Cs2Li2BrCl3 (P-4m2)
functional: revPBE+D3(BJ)
electron effective mass m*: 0.41 m0

InAlSc2Ga4O12 (P1, No. 1)
functional: GGA-PBEsol
electron effective mass m*: 0.31 m0

SnHf6SiO16 (C2/m, No. 12)
functional: TPSS
electron effective mass m*: 0.53 m0

Al5SbP2As2 (P1, No. 1)
functional: r²SCAN
remark: doubtful
electron effective mass m*: 0.33 m0